First-principles data

crystal; case; theory; remark; closest approach of the projectile to any Ge atom [Å]; closest approach of the projectile to any Si atom [Å]; greatest recoil energy of any of the slab's Si atoms [eV]; greatest recoil energy of any of the slab's Ge atoms [eV]
pristine Si0.5Ge0.5(100) in the p(2×2) asymmetric-dimer configuration; one impact of a neutral 35 eV Ar atom, incident along the normal, aimed at a point 0.1 Å from the highest Si atom, on a line that passes 0.10 Å from Si 0.9 Å below the top and 1.97 Å from Ge 3.1 Å below the top, slab at 0 K; r²SCAN molecular dynamics; one trajectory, not a mean; 2.39; 1.42; 26.78; 13.68